Calculations on CaMg₂Ir in No. 63 with DFT-HSE06 yield a density of states within about 0.2 eV of the Fermi level of 0.358 states/eV per atom. Calculations on the (100) surface plane of UFe₄Sn₂ in No. 136 (3.5-Å-thick slab) with DFT-PBEsol yield a density of states within about 0.2 eV of the Fermi level of 1.142 states/eV per atom, a spin polarisation near the Fermi level of -0.49 % and a largest spin moment on one atom of 2.546 μB. Calculations on the (010) surface plane of Sr₃Ir₂Ga₄ in No. 12 (4.5-Å-thick slab) with DFT-r2SCAN yield a density of states within about 0.2 eV of the Fermi level of 0.469 states/eV per atom. Calculations on the (001) surface plane of YbVO₃ in No. 62 (10.3-Å-thick slab) with DFT-PBEsol (remark: doubtful) yield a density of states within about 0.2 eV of the Fermi level of 0.925 states/eV per atom.